Computed values

C randomly substituted for N in ZrN [Fm3̄m, cubic] (2.9 per 100 lattice sites, or 6% of the N sites) was studied in PBEsol, where its typical C–C nearest-neighbor distance equals 4.86 Å, its typical distance d(C–N) to the closest N atom equals 3.22 Å, its typical distance d(C–Zr) to the closest Zr atom equals 2.27 Å, its typical N–N nearest-neighbor distance equals 3.21 Å, its typical distance d(N–Zr) to the closest Zr atom equals 2.27 Å and its typical Zr–Zr nearest-neighbor distance equals 3.21 Å.

Carbon atoms inserted at random interstitial positions in Rh [Fm3̄m, cubic] (2.9 per 100 lattice sites) was studied in PBEsol, where its typical C–C nearest-neighbor distance equals 4.59 Å, its typical distance d(C–Rh) to the closest Rh atom equals 1.98 Å and its typical Rh–Rh nearest-neighbor distance equals 2.63 Å.

Within PBEsol, C randomly substituted for N in HfN [Fm3̄m, cubic] (2.9 per 100 lattice sites, or 6% of the N sites) is found to have a typical C–C nearest-neighbor distance of 4.78 Å, a typical distance d(C–N) to the closest N atom of 3.18 Å, a typical distance d(C–Hf) to the closest Hf atom of 2.23 Å, a typical N–N nearest-neighbor distance of 3.16 Å, a typical distance d(N–Hf) to the closest Hf atom of 2.24 Å and a typical Hf–Hf nearest-neighbor distance of 3.16 Å.

Random vacancies on the C sublattice of TiC [Fm3̄m, cubic] (5.8 per 100 lattice sites, or 12% of the C sites) was studied in PBEsol, where its typical C–C nearest-neighbor distance equals 3.02 Å, its typical distance d(C–Ti) to the closest Ti atom equals 2.07 Å and its typical Ti–Ti nearest-neighbor distance equals 2.96 Å.

Within PBEsol, C randomly substituted for Si in CoSi₂ [Fm3̄m, cubic] (2.9 per 100 lattice sites, or 4% of the Si sites) (remark: many defects may have changed form on relaxing) is found to have a typical C–C nearest-neighbor distance of 4.01 Å, a typical distance d(C–Co) to the closest Co atom of 1.90 Å, a typical distance d(C–Si) to the closest Si atom of 2.25 Å, a typical Co–Co nearest-neighbor distance of 3.63 Å, a typical distance d(Co–Si) to the closest Si atom of 2.26 Å and a typical Si–Si nearest-neighbor distance of 2.57 Å.

Within PBEsol, carbon atoms inserted at random interstitial positions in Ta [Im3̄m, cubic] (12.0 per 100 lattice sites) is found to have a typical C–C nearest-neighbor distance of 3.72 Å, a typical distance d(C–Ta) to the closest Ta atom of 2.04 Å and a typical Ta–Ta nearest-neighbor distance of 2.76 Å.

Carbon atoms inserted at random interstitial positions in WSi₂ [I4/mmm, tetragonal] (12.2 per 100 lattice sites) was studied in PBEsol (remark: the interstitials may not be on their most stable site; a cell changed shape, which a film might not allow), where its typical C–C nearest-neighbor distance equals 3.07 Å, its typical distance d(C–W) to the closest W atom equals 2.07 Å, its typical distance d(C–Si) to the closest Si atom equals 1.86 Å, its typical W–W nearest-neighbor distance equals 3.14 Å, its typical distance d(W–Si) to the closest Si atom equals 2.52 Å and its typical Si–Si nearest-neighbor distance equals 2.55 Å.

Randomly placed C atoms on Si sites in TiSi2 [Fddd] (2.9 per 100 lattice sites, or 4% of the Si sites) was studied in PBEsol, where its typical C–C nearest-neighbor distance equals 4.68 Å, its typical distance d(C–Ti) to the closest Ti atom equals 2.29 Å, its typical distance d(C–Si) to the closest Si atom equals 2.09 Å, its typical Ti–Ti nearest-neighbor distance equals 3.13 Å, its typical distance d(Ti–Si) to the closest Si atom equals 2.52 Å and its typical Si–Si nearest-neighbor distance equals 2.50 Å.

Carbon atoms inserted at random interstitial positions in Al₃Sc [Pm3̄m, cubic] (5.8 per 100 lattice sites) was studied in PBEsol, where its typical C–C nearest-neighbor distance equals 3.38 Å, its typical distance d(C–Sc) to the closest Sc atom equals 2.17 Å, its typical distance d(C–Al) to the closest Al atom equals 2.02 Å, its typical Sc–Sc nearest-neighbor distance equals 4.01 Å, its typical distance d(Sc–Al) to the closest Al atom equals 2.85 Å and its typical Al–Al nearest-neighbor distance equals 2.86 Å.